Simulation summary

formula & space group & system & functional & remark & result & experiment \\
\hline
Fe(100) grown on IrO2(110) & - & - & r2SCAN+rVV10 & - & ideal work of separation (W_sep) 3.39 J/m2; minimum interfacial distance 1.77 Å; contact potential difference V_CPD -2.20 eV & - \\
YSF(0001) covered by PbTe(111) & - & - & r2SCAN+rVV10 with HSE06 band edges & - & VBO (film relative to the substrate) 1.62 eV; CBO (film relative to the substrate) -1.52 eV & - \\
FeAs2(101) grown on MgAl2O4(100) & - & - & r2SCAN+rVV10 & - & minimum interfacial distance 1.97 Å & - \\
YTaN2 & Pnma & (110) surface & r²SCAN & - & work function φ 3.13 eV & - \\
AlP/AlAs0.9375P0.0625 on GaAs(001) & - & - & HSE06 + SOC & - & CBO (second layer relative to the first layer) 0.424 eV; VBO (first layer relative to the second layer) -0.324 eV; calculated band gap of the first layer 1.89 eV; calculated band gap of the second layer 1.99 eV & - \\
YOBr on MgAl2S4 & - & - & r2SCAN+rVV10 & - & areal binding energy 10.2 meV/Å^2; interfacial distance 3.86 Å; interface dipole (ID) 0.0238 eV & - \\
Na(111) grown on VH2(111) & - & - & r2SCAN+rVV10 & - & ideal work of separation (W_sep) 0.824 J/m2; minimum interfacial distance 2.24 Å; contact potential difference V_CPD -1.86 eV & - \\
Tl2ZrO3 & Pnma & - & r²SCAN & with spin-orbit coupling & signed distance to the hull of all other phases (positive above) 46 meV per atom & - \\
Fddd TiSi2(001) on Pm-3m RbAu(110) & - & - & r2SCAN+rVV10 & - & minimum interfacial distance 2.57 Å; dipole-induced potential shift at the interface 1.30 eV & - \\
Fm-3m Pt(111) on Fm-3m HfO2(111), fit 2 & - & - & r2SCAN+rVV10 with HSE06 band edges & this method failed a lab check: a barrier's change between two metals on one substrate & n-type SBH 2.58 eV; p-type SBH 2.85 eV & Pt on HfO2: Schottky barrier for electrons = 3.3 eV (film, from band gap minus valence band offset, XPS), Schottky barrier for holes = 2.8 eV (film, valence band top relative to Pt Fermi level, XPS) \\
MgF2(110) grown on cubic CdSe(110) & - & - & r2SCAN+rVV10 & - & ideal work of separation (W_sep) 0.291 J/m2; minimum interfacial distance 2.43 Å; dipole-induced potential shift at the interface -0.0413 eV & - \\
HfS3(001) grown on LaYO3(001) & - & - & r2SCAN+rVV10 & - & ideal work of separation (W_sep) 0.463 J/m2; minimum interfacial distance 3.06 Å; dipole-induced potential shift at the interface -0.0142 eV & - \\